DFT results

formula  symmetry  functional  remark  E<sub>form</sub> [eV per atom]
KRuF6  R-3  MS2  doubtful: it includes the strain energy of another functional's geometry  -2.1
S<sub>3</sub>SeSnV  Pm  rVV10  -  -0.6